Calculated properties

The 193Ir Mössbauer spectrum of IrIn2Ga (I41/amd) was studied in DFT-r2SCAN, where its quadrupole splitting ΔE_Q of Ir equals -1.20 mm/s, its Ir-site V_zz equals -7.78 ×10²¹ V/m² and its EFG asymmetry parameter η at the Ir site equals 0.00.

The Mössbauer signal from 197Au nuclei in AuGe2Se2 (C2/m) was studied in r²SCAN+rVV10, where its quadrupole splitting ΔE_Q of Au equals -3.50 mm/s, its Au-site V_zz equals -33.0 ×10²¹ V/m² and its EFG asymmetry parameter η at the Au site equals 0.08.

The Mössbauer signal from 193Ir nuclei in pyrochlore Pr2Ir2O7 was studied in DFT-r2SCAN, where its quadrupole splitting ΔE_Q of Ir equals -1.85 mm/s, its Ir-site V_zz equals -12.0 ×10²¹ V/m² and its EFG asymmetry parameter η at the Ir site equals 0.09.

Within r²SCAN+rVV10, the Mössbauer signal from 197Au nuclei in CsAuBr4 (P2_1/c) is found to have a quadrupole splitting ΔE_Q of Au of 0.52 mm/s, an Au-site V_zz of 4.70 ×10²¹ V/m² and an EFG asymmetry parameter η at the Au site of 0.52.

The 197Au Mössbauer spectrum of Sc2IrAu (P4/mmm) was studied in DFT-r2SCAN, where its quadrupole splitting ΔE_Q of Au equals 0.02 mm/s.

The Mössbauer signal from 197Au nuclei in RhAuBi3 (P2_1/c) was studied in r²SCAN+rVV10, where its quadrupole splitting ΔE_Q of Au equals -0.95 mm/s, its Au-site V_zz equals -8.81 ×10²¹ V/m² and its EFG asymmetry parameter η at the Au site equals 0.29.

Within DFT-r2SCAN, the 193Ir Mössbauer spectrum of Mg2Ir2Si (C2/c) is found to have a quadrupole splitting ΔE_Q of Ir of -5.55 mm/s, an Ir-site V_zz of -35.6 ×10²¹ V/m² and an EFG asymmetry parameter η at the Ir site of 0.27.

The Mössbauer signal from 197Au nuclei in AuSnTe3 (P-1) was studied in r²SCAN+rVV10, where its quadrupole splitting ΔE_Q of Au equals 2.51 mm/s, its Au-site V_zz equals 22.8 ×10²¹ V/m² and its EFG asymmetry parameter η at the Au site equals 0.48.

Within r²SCAN+rVV10, the 197Au Mössbauer spectrum of SrGdAuSe3 (Cmcm) is found to have a quadrupole splitting ΔE_Q of Au of 1.16 mm/s, an Au-site V_zz of 9.81 ×10²¹ V/m² and an EFG asymmetry parameter η at the Au site of 0.85.

The Mössbauer signal from 193Ir nuclei in Sc4IrBi (P2_1/m) was studied in DFT-r2SCAN, where its quadrupole splitting ΔE_Q of Ir equals -1.60 mm/s, its Ir-site V_zz equals -10.4 ×10²¹ V/m² and its EFG asymmetry parameter η at the Ir site equals 0.01.

Within r²SCAN+rVV10, the Mössbauer signal from 193Ir nuclei in Sr2RhIrSi2 (P-4m2) is found to have a quadrupole splitting ΔE_Q of Ir of 1.13 mm/s, an Ir-site V_zz of 7.33 ×10²¹ V/m² and an EFG asymmetry parameter η at the Ir site of 0.00.

The Mössbauer signal from 193Ir nuclei in Y5Co2Ir (I4/mcm) was studied in DFT-r2SCAN, where its quadrupole splitting ΔE_Q of Ir equals -3.00 mm/s, its Ir-site V_zz equals -19.2 ×10²¹ V/m² and its EFG asymmetry parameter η at the Ir site equals 0.28.

Within DFT-r2SCAN, the 193Ir Mössbauer spectrum of CaRhIrO6 (P-31c) is found to have a quadrupole splitting ΔE_Q of Ir of 1.33 mm/s, an Ir-site V_zz of 8.53 ×10²¹ V/m² and an EFG asymmetry parameter η at the Ir site of 0.20.

Within DFT-r2SCAN, the Mössbauer signal from 197Au nuclei in Cu4AuGe (Imma) is found to have a quadrupole splitting ΔE_Q of Au of -0.84 mm/s, an Au-site V_zz of -7.85 ×10²¹ V/m² and an EFG asymmetry parameter η at the Au site of 0.25.

The Mössbauer signal from 197Au nuclei in LaRhAu2 (I4/mmm) was studied in DFT-r2SCAN, where its quadrupole splitting ΔE_Q of Au equals 1.44 mm/s, its Au-site V_zz equals 13.6 ×10²¹ V/m² and its EFG asymmetry parameter η at the Au site equals 0.00.

The Mössbauer signal from 193Ir nuclei in Rb2IrAgH6 (P-3m1) was studied in DFT-r2SCAN, where its quadrupole splitting ΔE_Q of Ir equals 1.39 mm/s, its Ir-site V_zz equals 9.04 ×10²¹ V/m² and its EFG asymmetry parameter η at the Ir site equals 0.00.

Within DFT-r2SCAN, the Mössbauer signal from 193Ir nuclei in Ca2PtIrO6 (C2/m) is found to have a quadrupole splitting ΔE_Q of Ir of 3.38 mm/s, an Ir-site V_zz of 19.4 ×10²¹ V/m² and an EFG asymmetry parameter η at the Ir site of 0.90.

The 197Au Mössbauer spectrum of PtAu (Cmmm) was studied in DFT-r2SCAN, where its quadrupole splitting ΔE_Q of Au equals 0.42 mm/s, its Au-site V_zz equals 3.82 ×10²¹ V/m² and its EFG asymmetry parameter η at the Au site equals 0.45.

Within DFT-r2SCAN, the Mössbauer signal from 197Au nuclei in AgAu4Bi (P6/mmm) is found to have a quadrupole splitting ΔE_Q of Au of 0.38 mm/s, an Au-site V_zz of 3.56 ×10²¹ V/m² and an EFG asymmetry parameter η at the Au site of 0.00.

Within DFT-r2SCAN, the Mössbauer signal from 197Au nuclei in Ni3Cu4Au2 (C2/m) is found to have a quadrupole splitting ΔE_Q of Au of -0.37 mm/s, an Au-site V_zz of -3.20 ×10²¹ V/m² and an EFG asymmetry parameter η at the Au site of 0.75.

Within DFT-r2SCAN, the 197Au Mössbauer spectrum of Pd3Au2Bi (Cmmm) is found to have a quadrupole splitting ΔE_Q of Au of -0.85 mm/s, an Au-site V_zz of -7.94 ×10²¹ V/m² and an EFG asymmetry parameter η at the Au site of 0.26.

Within DFT-r2SCAN, the 193Ir Mössbauer spectrum of Mg16IrAl12 (Cm) is found to have a quadrupole splitting ΔE_Q of Ir of -2.32 mm/s, an Ir-site V_zz of -14.5 ×10²¹ V/m² and an EFG asymmetry parameter η at the Ir site of 0.48.

The Mössbauer signal from 197Au nuclei in AuAlS2 (C2) was studied in DFT-r2SCAN, where its quadrupole splitting ΔE_Q of Au equals -5.14 mm/s, its Au-site V_zz equals -47.1 ×10²¹ V/m² and its EFG asymmetry parameter η at the Au site equals 0.41.

Within DFT-r2SCAN, the 193Ir Mössbauer spectrum of NiRhIr2 (C2/m) is found to have a quadrupole splitting ΔE_Q of Ir of 0.85 mm/s, an Ir-site V_zz of 5.53 ×10²¹ V/m² and an EFG asymmetry parameter η at the Ir site of 0.00.